Calculated properties

Nb3WO8 (space group Immm) (-0.5% strain applied along the [010] axis) was studied in DFT (PBEsol), where its density of states within about 0.4 eV of the Fermi level equals 0.459 states/eV per atom, its energy relative to the unstrained cell equals 0.511 meV/atom and its uniaxial stress, positive in tension equals -2.650 GPa.
Ta3VSe10 (space group Cm) was studied in RPBE, where its density of states within about 0.4 eV of the Fermi level equals 0.496 states/eV per atom.